r2SCAN ΔSCF on r2SCAN+rVV10 geometries predicts that a surface O atom (bonded to H and Si, and to V of the adsorbate; donating an H bond to O; 0.3 Å below the adsorbate-free surface's top heavy atom) beside intact adsorbed VOCl3 on α-cristobalite SiO2 (101) with silanol number α_OH = 4.9 nm⁻² (single silanols) (coverage 0.61 per nm²) (remark: its lab check passed, but had no case like this) has a core-level O 1s binding energy (from the vacuum level of the adsorbate-free surface, calibrated to one measured line) of 538.95 eV, a core-level O 1s binding-energy shift (relative to the substrate's own line) of 0.98 eV, an initial-state part of the O 1s shift (relative to the substrate's own line) of 1.05 eV and a final-state (screening) part of the O 1s shift (relative to the substrate's own line) of -0.07 eV. HSE06 (partly with r2SCAN force constants) + T-matrix predicts that substitutional As on the Al site in wurtzite AlN (charge -2, As relaxed off the site) (remark: not checked against measurements; the defect's scattering is probably a little low; a weak resonance can come from the cell's size; from a small supercell, whose images affect the defect strongly) has a resonant phonon-scattering frequency of 2.8 THz. r2SCAN ΔSCF on r2SCAN+rVV10 geometries predicts that an O atom (in O2Ru; bonded to Ru, and to 3 Mo of the surface; one of 2 alike) of reacted RuO4 (split into ORu (on Mo) and 3 × O (on Mo)) on bare Mo(110) (coverage 0.89 per nm²) (remark: its lab check passed, but had no case like this; other products may be lower) has a core-level O 1s binding energy (from the Fermi level, calibrated to one measured line) of 530.54 eV. harmonic transition-state theory on r2SCAN+rVV10//rev-vdW-DF2 predicts that *CCHCHCHCH(C)O + *O → *CCHCCHCH(C)O + *OH on Ru(10-15) (remark: the same calculation in rev-vdW-DF2 missed its lab check on barriers; a much lower path may exist) has a log10 of the forward rate constant in s⁻¹ (200 °C, per site at unit coverages) of -8.7, a log10 of the forward rate constant in s⁻¹ (300 °C, per site at unit coverages) of -4.9, a log10 of the forward rate constant in s⁻¹ (400 °C, per site at unit coverages) of -2.2 and a log10 of the backward rate constant in s⁻¹ (300 °C, per site at unit coverages) of 1.7. CCSD(T)//ωB97X-D3(BJ) predicts that gas-phase abstraction from SiHCl3 by SiH3 to form SiHCl2 and SiH3Cl has a reaction enthalpy at 298 K of 9.7 kJ/mol. PBE0-D3(BJ)//ωB97X-D3(BJ) predicts that the gas-phase dissociative electron attachment e⁻ + BMe2(OAc) → BMe2 + OAc⁻ (remark: not checked against measurements) has a thermochemical threshold energy at 0 K of 2.46 eV. r2SCAN + Landauer transport predicts that the Σ3 (22-1)/(001)[1-10] asymmetric tilt grain boundary in rock-salt TaC (remark: this method missed its lab check on pure metals' clean boundaries; may not be converged) has a specific resistance of 1.90 fΩ m², a mean electron reflection probability (incident from the (22-1) grain) of 69.0 %, a mean electron reflection probability (incident from the (001) grain) of 63.1 % and a Landauer conductance per area of 0.3480 ×10¹⁵ S/m². r2SCAN+rVV10 predicts that Zr-doped wurtzite Al0.75Sc0.25N with Zr on 18.8% of cation sites and charge-compensating vacancies on 6.25% of cation sites (stress-free, one quasi-random Al24Sc12Zr9N48 cell) has a density of 3.907 g/cm³, an effective polar phonon frequency (perpendicular to c) of 575 cm-1 and an effective polar phonon frequency (along c) of 321 cm-1.